Cs(BF4)F2 (I-4m2) by r2SCAN -> volume per atom 18.1 Å³/atom
MnThN2 (P3121) by r2SCAN -> D$_{calc}$ 9.12 g/cc, cohesive energy 5.95 eV/atom
orthorhombic lithium beryllium sulfide Li$_2$BeS$_2$ (Ibam, #72) by r²SCAN+rVV10 -> theoretical bandgap 4.53 eV
hexagonal cesium chromium sulfide CsCr$_3$S$_3$ (P6$_3$/m, #176) by r2SCAN -> formation energy from the elements -1.01 eV/atom
tetragonal lithium silver vanadium sulfide LiAg$_2$VS$_4$ (I$\bar{4}$, #82) by r2SCAN -> volume per atom 21.5 Å³/atom
triclinic calcium iron oxide Ca$_2$Fe$_7$O$_{11}$ (P$\bar{1}$, #2) by r²SCAN+U -> D$_{calc}$ 5.06 g/cc, formation energy with respect to competing phases 20 meV/atom
tetragonal rubidium aluminum fluoride Rb$_3$AlF$_6$ (I4/m, #87) by r2SCAN -> formation energy from the elements -3.41 eV/atom
hexagonal hafnium nitride Hf$_3$N$_4$ (P6$_3$/m, #176) by PBE -> magnetic moment 0.00 μ_B/atom